With r²SCAN, we obtain for trigonal RhCu₃Al₆ in No. 156 a resistivity times mean free path along worst axis of 54.0 ×10⁻¹⁶ Ω m².
With r²SCAN+U, we obtain for monoclinic V₂O(BO₃) in No. 14 a states at the Fermi level of 0.36 per eV per atom.
Calculations on triclinic Ag₂PbBiF₈ in No. 2 with r²SCAN yield a nearest neighbours (Ag–F) of 2.20 Å, a nearest neighbours (Bi–F) of 2.32 Å and a nearest neighbours (Pb–F) of 2.49 Å.
With r²SCAN shifted to the HSE06 gap, we obtain for monoclinic AgTa₃O₈ in No. 14 a refractive index at 589 nm (at 39° from a) of 2.19, a refractive index at 589 nm (along b) of 2.25 and a refractive index at 589 nm (at 22° from c) of 2.28.